First-principles data

4H-SiC [P63mc], Zn on C's site, 4H polytype, hexagonal (h) C site, charge -1, 1 unpaired electron, no free-carrier scattering, 1e20 defects/cm³, averaged over directions by HSE06 (partly with r2SCAN force constants) + T-matrix and Boltzmann transport (remark: the same calculation in r2SCAN missed its lab check on dopants that give free carriers; the defect's scattering is probably a little low; leaves out scattering by the defect's spin or reorientation; rough, as its electronic state depends on the k-points) => lattice thermal conductivity (T = 300 K, boundary mean free path Λ_b = 20 nm) 21.8 W/m-K, lattice thermal conductivity (T = 300 K, boundary mean free path Λ_b = 100 nm) 39.6 W/m-K, lattice thermal conductivity (T = 300 K, boundary mean free path Λ_b = 1000 nm) 55.7 W/m-K